Computed values

[r²SCAN] Be3 Hg2 S1 Se4 (space group R3m, #160): mean atomic volume = 21.0 Å3/atom
[HSE06] Ag1 Rh1 Ti1 (space group C2/c, #15): lowest optical-branch frequency at the BZ center (negative for an imaginary mode) = 69.18 cm-1
[HSE06] Heusler MnPd2Sn: formation energy per atom = -0.75 eV per atom
[r²SCAN+rVV10] C1 N3 Nb2 Ti2 (space group P4mm, #99): electronic density of states near the Fermi level (within about 0.2 eV) = 0.401 states/eV per atom
[HISS] cadmium gallium oxide (space group Imma, #74): aggregate shear-wave velocity VS = 3.481 km/s, Debye temperature from elastic wave velocities = 519.8 K
[MACE-MPA-0 (machine-learned potential)] Pd1 Sb1 Sr1 (space group P-6m2, #187) (remark: without LO-TO splitting): highest Γ-point phonon frequency = 162 cm-1
[GGA-PBEsol] CoRhF6 (space group R-3): aggregate shear-wave velocity VS = 2.706 km/s, Debye temperature from elastic wave velocities = 388.1 K
[r²SCAN+SOC] HfNbTi2C4 (space group Pmm2): mean atomic volume = 11.0 Å3/atom
[GGA-PBEsol] NiWF6 (space group R-3) (remark: without LO-TO splitting): highest Γ-point phonon frequency = 571 cm-1
[PET-MAD-S 1.6 (machine-learned potential)] In2 O3 S3 Si2 (space group P1, #1), +2% [001] uniaxial strain: lowest optical-branch frequency at the BZ center (negative for an imaginary mode) = 62.93 cm-1
[DD-r²SCANH] Ca1 Cu2 S4 Si1 (space group I-42m, #121): computed lowest direct band-gap energy E_dir = 3.469 eV
[r²SCAN+D3(BJ)] HfZr4S3Se7 (space group P3m1), +3% uniaxial strain along [11-20] (remark: without LO-TO splitting): highest Γ-point phonon frequency = 316 cm-1
[GGA-PBEsol] Cr1 Mo2 W1 (space group P4/mmm, #123): electronic density of states near the Fermi level (within about 0.2 eV) = 0.629 states/eV per atom, average electron speed at the Fermi level = 4.336 10⁵ m/s, modulus of rigidity (Hill average) = 123.7 GPa, Hill Young's modulus EH = 324.3 GPa, elastic stiffness c11 = 502.3 GPa, elastic stiffness c12 = 168.5 GPa
[HSE06] Hf1 Re1 Ti2 (space group Immm, #71): mean atomic volume = 17.6 Å3/atom
[HSE06] akimotoite (MgSiO3) (space group R-3): computed E_gap = 8.19 eV; vs expt.: MgSiO3 (enstatite, Pbca): band gap = 8.8 eV (300 K, normal-incidence specular reflectance)
[HSE06+D3(BJ)] Pt1 Se1 Te1 (space group P-3m1, #164), -0.75% [1-100] uniaxial strain: electronic density of states near the Fermi level (within about 0.2 eV) = 0.280 states/eV per atom, strain energy = 0.554 meV atom⁻¹, uniaxial stress (tension positive) = -1.122 GPa
[HSE06] Mo1 Se12 W3 (space group R-3, #148): formation energy per atom = -0.15 eV per atom
[LDA (VWN)] antiperovskite Mn3InN: net magnetic moment μ = 1.66 μB/atom; vs expt.: saturation moment per atom = 0.618 μB (perovskite, ferromagnetic, per Mn atom)
[HSE06] As1 La3 P4 Sc2 (space group Immm, #71): formation energy per atom = -1.63 eV per atom
[r²SCAN] Cd1 Cu1 Ga1 Te3 (space group Cm, #8): formation energy per atom = -0.40 eV per atom
[SCAN] Ca1 Ge1 Ni1 Si2 (space group I4mm, #107): computed E_gap = 0.00 eV
[SevenNet-0 (machine-learned potential)] S2 Sn5 Te3 (space group Cm, #8), (001) biaxial strain, ε = -2% (remark: doubtful: it relaxed to a cell whose proportions differ from the given one's by over 8%): lowest optical-branch frequency at the BZ center (negative for an imaginary mode) = 25.95 cm-1
[GGA-PBEsol] H4 La1 Y1 (space group P4/nmm, #129), superlattice with 2/2 periodicity: Debye temperature from elastic wave velocities = 409.9 K
[HSE06] Mo8 Nb1 Ta1 (space group Cmmm, #65), +2% equibiaxial strain in (001), other strain components zero: computed E_gap = 0.00 eV
[GGA-PBEsol] In1 Li6 Sn1 (space group P-6m2, #187): ρ(300 K) = 33.6 uOhm cm
[r²SCAN] Cr1 Ti2 (space group Cmcm, #63), P = 4 GPa: length of lattice vector a = 3.045 Å, lattice parameter b = 12.69 Å, unit-cell edge length c = 4.549 Å, mass density = 5.582 g/cm^3, average nearest-neighbor distance = 2.438 Å, shortest Ti nearest-neighbour distance = 2.431 Å
[LDA] O1 Y4 (space group Pm-3m, #221): lowest optical-branch frequency at the BZ center (negative for an imaginary mode) = 146.1 cm-1
[r²SCAN] LaAuSb2 (space group P4/nmm) (remark: without LO-TO splitting): highest Γ-point phonon frequency = 151 cm-1
[LDA] Li1 Mg1 Pt1 Sb1 (space group F-43m, #216): mean atomic volume = 16.5 Å3/atom
[PET-OMat-S (machine-learned potential)] Au3Pd2In (space group P-6m2): bulk modulus K = 120 GPa
[PET-MAD-S 1.6 (machine-learned potential)] CuSnAs (space group P63mc) (remark: without LO-TO splitting): highest Γ-point phonon frequency = 223 cm-1
[HISS] Ag2 Cd1 S4 Si1 (space group I-42m, #121): mean atomic volume = 22.3 Å3/atom